DFT results

Crystal; Space group; Case; Theory; Computed band gap [eV]
Sn2MgO5; Cmcm; -; HISS; 4.58
SrMgCo2Si2; P-3m1; -; DFT-HSE06; 0.00
ScTi3N4; Pm-3m; on the lattice of ScHf3N4; HISS; 0.00
Na2H2ClF3; Pm; (001) biaxial strain, ε_∥ = +4.5%, ε_⊥ = 0; DFT-HSE06; 6.16
CdPd2La; R-3m; -; DFT-PBEsol; 0.00
InLaSe2; Pmn21; -; HISS; 1.84
Sn3SeS5; P3m1; -; rVV10; 0.67
Ru2SrGeAs; I4mm; -; vdW-DF-cx; 0.00